Simulation summary

(101)-oriented In$_{3}$Zr surface in No. 139 / r2SCAN+rVV10 / work function φ 4.32 eV
LaMg2Si2 in P4/mmm / r²SCAN / atomic volume 21.7 Å3/atom
(001)-oriented Ir$_{2}$CaGe$_{2}$ surface in No. 139 / r2SCAN+rVV10 / surface energy γ 1.25 J m⁻²
LiRhIn2 in Fm-3m / r²SCAN / crystallographic density D$_{x}$ 8.35 g/cm³ / energy relative to competing phases -20 meV atom⁻¹ / crystal binding energy relative to isolated atoms 3.45 eV/atom / density of states at the Fermi level 0.35 per eV per atom